We ran PET-OMAD-S (machine-learned potential) on ordered SrCl0.4Br1.6 (P4/n, No. 85) and found that its formation energy per atom is -2.34 eV per atom.

We ran PBE+D3(BJ) on a sheet of BiSbCl6 and found that its formation energy per atom is -0.97 eV per atom.

We ran PBE+U on Cr2NiRb4O6 (C2/m, No. 12) and found that its formation energy per atom is -1.61 eV per atom.

We ran MACE-MPA-0 (machine-learned potential) on Ti4CN3 (C2/m, No. 12) and found that its formation energy per atom is -1.59 eV per atom.

We ran DFT-r2SCAN on ordered Hf0.5Zr0.25Ti0.25O2 (P-42m, No. 111) (remark: doubtful: it includes the strain energy of another functional's geometry) and found that its formation energy per atom is -3.72 eV per atom.

We ran MACE-MPA-0+D3(BJ) (machine-learned potential) on ordered AlTe0.25Se0.5S0.25 (P3m1, No. 156) and found that its formation energy per atom is -0.59 eV per atom.

We ran DFT-r2SCAN on ordered Sc0.5In0.5N (Pmmn, No. 59) (remark: doubtful: it includes the strain energy of another functional's geometry) and found that its formation energy per atom is -1.05 eV per atom.

When ordered Sn0.5Ge0.25Si0.25 (R3m, No. 160) is calculated with SevenNet-0 (machine-learned potential), the formation energy per atom is 0.10 eV per atom.

We ran RPBE on tetragonal tungstic oxide (P4/ncc, No. 130) (remark: doubtful: it includes the strain energy of another functional's geometry) and found that its formation energy per atom is -2.01 eV per atom. Measurements on WO3 (yellow, P21/c) find a formation enthalpy of -200.8 kcal/mol (298 K).

When Sn3S4Se2 (C2/m, No. 12) (C2/m order with 39% unlike pairs) is calculated with PBE+D3(BJ), the formation energy per atom is -0.49 eV per atom.

When H4FeNiO4 (P2/m, No. 10) is calculated with r2SCAN+rVV10 (remark: doubtful: it includes the strain energy of another functional's geometry), the formation energy per atom is -1.12 eV per atom.

We ran DFT (LDA) on SiSe2 (P-3m1) and found that its formation energy per atom is -0.37 eV per atom. As measured, SiSe2 (phase not stated) has a formation enthalpy of -177.6 kJ/mol (single crystal, 298.15 K, fluorine combustion calorimetry).

When BeCd2SeTe2 (P3m1, No. 156) is calculated with PET-OMat-S+D3(BJ) (machine-learned potential), the formation energy per atom is -0.37 eV per atom.

When ordered AlSb0.25As0.5P0.25 (P-42m, No. 111) is calculated with DFT-PBEsol, the formation energy per atom is -0.35 eV per atom.

When BiSrRb (Imm2, No. 44) is calculated with DFT-PBEsol, the formation energy per atom is -0.47 eV per atom.

When AuSbSSe (R3m, No. 160) is calculated with DFT-PBEsol, the formation energy per atom is -0.05 eV per atom.

When Nb3IrSi4 (Pm) is calculated with DFT (LDA), the formation energy per atom is -0.51 eV per atom.

We ran WC on PtRuMn6O2 (P4/mmm, No. 123) (remark: doubtful: it includes the strain energy of another functional's geometry) and found that its formation energy per atom is -0.33 eV per atom.

We ran DFT-PBE on NbBiSr2O6 (P4/mmm, No. 123) (remark: doubtful: it includes the strain energy of another functional's geometry) and found that its formation energy per atom is -2.22 eV per atom.

We ran DFT-PBEsol on La3YN (Pm-3m) and found that its formation energy per atom is -0.55 eV per atom.

We ran revPBE on ordered SrHf0.5Zr0.5N2 (C2/m, No. 12) and found that its formation energy per atom is -1.49 eV per atom.

When boron monophosphide (P63/mmc, No. 194) is calculated with DFT (LDA), the formation energy per atom is 0.01 eV per atom. Measurements on BP (cubic, F-43m) find a formation enthalpy of -27.6 kcal/mol (298 K).

When Si7C4Ge3 (Cm) is calculated with PET-OMAD-S (machine-learned potential), the formation energy per atom is 0.14 eV per atom.

When InTlAsI (Fmmm, No. 69) is calculated with DFT (LDA), the formation energy per atom is -0.25 eV per atom.